1. Nb2TiSiC4 in P3m1, +0.8% uniaxial strain along [11-20]: SevenNet-l3i5 (machine-learned potential) cell volume per atom 13.0 Å^3/atom
2. Mg2CdZn2Se5 in I-4m2, on the lattice of Mg2CdZn2S5: optB86b-vdW calculated minimum direct band gap 1.999 eV
3. Mg2Pb4S5Se in Pmm2: DFT-LDA calculated minimum direct band gap 0.858 eV
4. InAl5As6 in C222: r2SCAN meta-GGA cell volume per atom 23.7 Å^3/atom
5. ZrIrGa5 in P4/mmm: DFT (PBEsol) bulk modulus B 124 GPa
6. RbSnH2 in C2: DFT-LDA calculated minimum direct band gap 1.836 eV
7. Cd4MgZnSe5Te in Cm, -3% biaxial strain in the (001) plane, other dimensions held: r2SCAN meta-GGA (remark: without LO-TO splitting) top zone-centre optical mode 325 cm-1
8. CaMg3C4N8 in R-3m: PET-OMAD-S (machine-learned potential) formation energy -0.74 eV/atom
9. In2GaAlSb3P in P1: DFT (PBEsol) (remark: doubtful: the gap is so narrow that the bands may be inverted) reciprocal of the direction-averaged inverse hole effective mass 0.056 m0
10. Pt3Pd in I4/mmm, -1.5% biaxial strain in the (001) plane: HSE06 hybrid DFT density of electronic states g(E) within roughly 0.2 eV on either side of the Fermi level 1.236 states/eV per atom, mean Fermi velocity ⟨v_F⟩ 4.118 10⁵ m/s, E_strained − E_unstrained 2.173 meV/atom, average in-plane stress (tensile positive) -2.857 GPa
11. HfZrTiTe5S in P1: r2SCAN+D3(BJ) density ρ 6.368 g/cm^3, average nearest-neighbour interatomic distance 2.660 Å, unit cell dimension a 6.661 Å, cell parameter along the b axis 6.684 Å, cell parameter along the c axis 7.672 Å, avg. distance from S to its 3 NNs 2.496 Å
12. WMo2 in Fmmm: DFT (PBEsol) density of electronic states g(E) within roughly 0.4 eV on either side of the Fermi level 0.593 states/eV per atom, maximum zone-centre vibrational frequency of the computational cell 267.9 cm-1
13. Ir5Pt in Cmmm: PET-MAD-S 1.6 (machine-learned potential) lowest zone-center optical phonon frequency (negative if imaginary) 99.03 cm-1
14. LuSc3C2Cl4 in Pm: MS-PBEl (remark: doubtful) m_e* 0.58 m0
15. CdSO4 in Cmcm, on the lattice of CaSO4: MN15 calculated minimum direct band gap 7.470 eV
16. Ni4AuCuSn2 in Amm2: DFT (PBEsol) bulk modulus B 171 GPa
17. Li2Cu3Ni3 in Fmmm: r2SCAN meta-GGA density of electronic states g(E) within roughly 0.4 eV on either side of the Fermi level 0.829 states/eV per atom, maximum zone-centre vibrational frequency of the computational cell 466.3 cm-1
18. Sr2LaNbO6 in R-3, on the lattice of Ba2LaNbO6: r2SCAN meta-GGA calculated minimum direct band gap 3.830 eV
19. Sn2CGe in R3m: PET-OMAD-S (machine-learned potential) stiffness matrix element C44 21.70 GPa, ν_H 0.334, empirically predicted hardness H_V 4.189 GPa, aggregate compressional wave velocity V_P 4.231 km s⁻¹, polycrystalline shear wave velocity 2.114 km s⁻¹, Debye temperature from elastic wave velocities 253.8 K
20. CaLaAg2 in Fm-3m: mBEEF density of electronic states g(E) within roughly 0.2 eV on either side of the Fermi level 0.763 states/eV per atom, mean Fermi velocity ⟨v_F⟩ 4.549 10⁵ m/s
21. ScPtPdIn in F-43m: DFT (PBEsol) cell volume per atom 17.1 Å^3/atom
22. KTlO2 in P-3m1: DFT (PBEsol) reciprocal of the direction-averaged inverse hole effective mass 1.109 m0, G_VRH 29.77 GPa, E_Hill 79.22 GPa, stiffness matrix element C11 143.3 GPa, stiffness matrix element C12 64.87 GPa
23. InBN2 in P-4m2: WC m_e* 0.15 m0
24. Ru3ZnSi2 in P4/mmm: r2SCAN meta-GGA density of electronic states g(E) within roughly 0.4 eV on either side of the Fermi level 0.527 states/eV per atom
25. K2YInO4 in P2/m: r2SCAN+D3(BJ) m_e* 0.36 m0
26. Nb2AuC in P6_3/mmc: r2SCAN meta-GGA phonon-limited basal-plane resistivity at 300 K 20.15 μΩ cm, phonon-limited electrical resistivity ρ_c at 300 K 21.11 μΩ cm, λ 0.504, electronic mean free path ℓ at 300 K 5.567 nm
27. ZnCdSSe in Cm, +0.5% biaxial strain in the (001) plane: r2SCAN meta-GGA longest S bond length in the first coordination shell 2.548 Å, ε_zz (z normal to the (001) plane) -0.537 %
28. In4AlP4Sb in Imm2, +1.5% uniaxial strain along [010]: r2SCAN meta-GGA cell volume per atom 26.4 Å^3/atom
29. MgAgZn in P-6m2: PET-MAD-S 1.6 (machine-learned potential) formation energy -0.15 eV/atom
30. AuIn2 in Fm-3m, -0.8% uniaxial strain along [111]: HISS (remark: without LO-TO splitting) top zone-centre optical mode 126 cm-1
31. BaSrTe2 in P4/mmm, at 2 GPa: B3PW91 calculated minimum direct band gap 2.676 eV
32. GeTi3C3Sn in Amm2: OFR2 (remark: doubtful: it includes the strain energy of another functional's geometry) formation energy 0.16 eV/atom